Calculated properties

| Crystal | Case | Method | Remark | Molecular desorption activation energy from the local Arrhenius slope at 250 °C [eV] | Base-10 logarithm of the rate constant for desorption of the intact molecule in s⁻¹ at 150 °C | Base-10 logarithm of the rate constant for desorption of the intact molecule in s⁻¹ at 250 °C | Base-10 logarithm of the rate constant for desorption of the intact molecule in s⁻¹ at 350 °C |
|---|---|---|---|---|---|---|---|
| amorphous SiO₂ with 4.1 OH/nm² | tetraisopropoxohafnium adsorbed on a full inhibitor layer of acetic acid (bound by AcOH + OH* → C2H3O2* + H2O; 3.4 per nm²), less one molecule per cell,, 1.45 nm² surface unit cell | transition-state theory on HSE06-D3(BJ)//r2SCAN+rVV10 | not checked against measurements; one patch of a glass that a learned potential made; the slab has a lower form; with estimated vibrations | 1.56 | 3.1 | 6.6 | 9.0 |
| amorphous Si3N4 with 4.3 NH2 and 4.3 NH per nm² | tricarbonyl(trimethylenemethane)ruthenium adsorbed on a full inhibitor layer of 1,2,4-triazole (bound by triazole + NH2* → C2H2N3* + NH3; 3.4 per nm²), less one molecule per cell,, 1.16 nm² cell | transition-state theory on optB88-vdW//r2SCAN+rVV10 | not checked against measurements; one patch of a glass that a learned potential made; the slab has a lower form; with estimated vibrations | 0.85 | 7.4 | 9.4 | 10.7 |